[r2SCAN meta-GGA] PdRhIrS4 (Imma): ρλ product along the least favorable axis = 25.3 ×10⁻¹⁶ Ω m²
[r2SCAN meta-GGA] MgZnGe (P4/nmm): average interband dielectric loss factor ε″ over the 800–2500 nm band = 9.7
[r2SCAN meta-GGA] Ca5La (P4/mmm): nearest-neighbour bond length d(Ca–La) = 3.85 angstrom, Ca–Ca nearest-neighbor distance = 3.92 angstrom
[HSE06 hybrid DFT] Rb2TiI4F2 (C2/m): computed smallest direct gap = 1.87 eV, computed fundamental gap including spin–orbit effects = 1.73 eV, computed lowest direct energy gap with spin–orbit effects = 1.83 eV